Computed values

## HI* dissociation into H* and I* on PF3-covered Ru(0001) (PF3 coverage 2.9 nm⁻²), periodic surface cell of 1.02 square nanometres
optB88-vdW//rev-vdW-DF2 results
remark: the same calculation in rev-vdW-DF2 missed its lab check on clean surfaces' barriers; the clean surface's value is doubtful; the saddle is mainly another motion than the bond's breaking
transition-state energy relative to that on the clean surface, both referenced to the gas phase: -0.19 eV

## conversion of surface-bound BH3 to surface-bound BH2 and one H adatom on Mo(321) with acac preadsorbed at an areal density of 1.8 nm⁻², 1.67 nm² cell, acac: acetylacetonate
RPBE//rev-vdW-DF2 results
remark: the layer has a lower arrangement that the search missed; the clean surface's cell may differ in width
transition-state energy relative to that on the clean surface, both referenced to the gas phase: -0.11 eV

## reaction Rh(C2H4)2(Cp)* → Rh(cyclo[CCHCHCHCH])(C2H4)2* + H* on Rh(211) precovered with 11.2 H per nm², periodic surface cell of 1.78 square nanometres
rev-vdW-DF2 results
remark: this method missed its lab check on clean surfaces' barriers; the clean surface was searched harder than the layer; the clean surface's value is doubtful
transition-state energy relative to that on the clean surface, both referenced to the gas phase: 0.97 eV

## elementary step (CH3)3CNH2* → CH3C(CH2)(CH3)NH2* + H* on EtCp-covered Ir(111) (1.9 EtCp nm⁻²), periodic surface cell of 1.61 square nanometres
rev-vdW-DF2 results
remark: this method missed its lab check on clean surfaces' barriers; the clean surface's cell may differ in width
transition-state energy relative to that on the clean surface, both referenced to the gas phase: 0.54 eV